Calculated properties

wurtzite indium arsenide(11-20), t_film = 8.7 Å by rev-vdW-DF2 (remark: doubtful: it includes the strain energy of another functional's geometry) → surface energy per unit area 0.52 J/m^2 [measured: InAs (F-43m): surface energy 0.43 J/m² (single crystal, (110) face, indentation)]
ordered Ge0.5Si0.5C (P6_3mc), neutral C vacancy (next to 3 Ge and 1 Si), simulation box of 32 atoms by PBEsol → mean outward NN displacement Δr around the defect -0.037 Å, maximum atomic displacement in the host lattice 0.045 Å
AuCuSn2(11-20) (P312), t_film = 11.0 Å by r2SCAN → surface energy per unit area 0.74 J/m^2
ordered KAgSe0.5Te0.5 (P4mm), neutral Ag self-interstitial, simulation box of 24 atoms by PBEsol → maximum atomic displacement in the host lattice 0.943 Å
CdCl2-type cobalt chloride, two-dimensional structure, 1-layer by r²SCAN+rVV10 → ionization potential 6.87 eV
titanium cobalt antimonide (R3m), substitutional Fe impurity at the Co site, ε_biaxial = -2%, strain plane (111) in the ordered-cell basis, Fe doping level 25% by LAK → net μ_spin per cell 1 μ_B, largest local magnetic moment (spin contribution) 1.665 μ_B
AgCuAl2 (P2/m), neutral Cu vacancy, 32-atom supercell, elemental reference states by PBEsol (remark: doubtful: it includes the strain energy of another functional's geometry) → defect formation enthalpy ΔHf 0.79 eV
SrMn2As2 (P-3m1), neutral Mn vacancy, 30-atom cell, from the pure elements by SevenNet-0 (machine-learned potential) (remark: not the ground state) → defect formation enthalpy ΔHf 0.34 eV
NiZnSn8 (C222) by PBEsol (remark: doubtful: it includes the strain energy of another functional's geometry) → formation enthalpy -0.02 eV/atom
ZrSnTe4 (P3m1), neutral Te vacancy (site 1 of 4), simulation box of 24 atoms by PBE+D3(BJ) → mean outward NN displacement Δr around the defect 0.308 Å, maximum atomic displacement in the host lattice 0.339 Å
ScInGeSiO7 (P1) by LDA → computed band gap 3.26 eV
MnOF (Pnma), sheet, 1 layer by r²SCAN+rVV10 → work function Φ 7.07 eV
zinc sulfide (Cm), neutral S vacancy (site 5 of 5), simulation box of 30 atoms by PBEsol → mean outward NN displacement Δr around the defect -0.259 Å, maximum atomic displacement in the host lattice 0.517 Å
NbMoCo6 (P-6m2), substitutional Au impurity at the Co site (site 2 of 2), 1 out of 18 by PBEsol → DOS near EF (about ±0.4 eV) 0.919 states/eV per atom, electron spin polarization in an energy window around EF -9.21 %, net μ_spin per cell 5.353 μ_B, largest local magnetic moment (spin contribution) 0.422 μ_B
w-BN (P63mc), O substituting for N, 1 in 18 by rSCAN (remark: doubtful: it includes the strain energy of another functional's geometry) → energy of substitution 3.46 eV
YCoGa5 (P4/mmm), neutral Co vacancy, 28-atom supercell, elemental reference states by PBE → defect formation enthalpy ΔHf 1.68 eV
Sn3S4Se2, two-dimensional structure by PBE (remark: doubtful) → ionization potential 6.29 eV
rock-salt AgCl (Fm-3m), (001) surface, 10.9 Å film by PBEsol → computed Eg (direct) 2.146 eV [measured: bulk AgCl (Fm-3m): smallest direct gap 5.15 eV]
alpha-PbO2-type germanium dioxide(010), t_film = 10.8 Å by PBE → ⟨dNN⟩ 1.855 Å, slab thickness between the outermost nuclei 9.845 Å, shortest interatomic distance 1.809 Å
rhombohedral Sb2Te3 (R-3m), Bi substituting for Te (3-fold site), 1 in 21 by PBE+D3(BJ) → unit-cell parameter a 4.267 Å, c-axis length 30.15 Å, average distance from the dopant site to its 3 nearest neighbors 3.044 Å, atomic volume change ΔΩ/Ω0 -0.323 %
BiSbTe3, two-dimensional structure by r²SCAN+rVV10 (remark: doubtful) → conduction band minimum below the vacuum level 3.82 eV
MnCo2(0001) (P-3m1), t_film = 17.6 Å by PBEsol (remark: doubtful) → work function Φ 5.01 eV
In2BAs3(11-20) (P3m1), t_film = 8.1 Å by PBE → ionization potential 4.74 eV
TiTaSi4 (Amm2), neutral Ti vacancy, 30-atom supercell, elemental reference states by PBEsol → defect formation enthalpy ΔHf 2.00 eV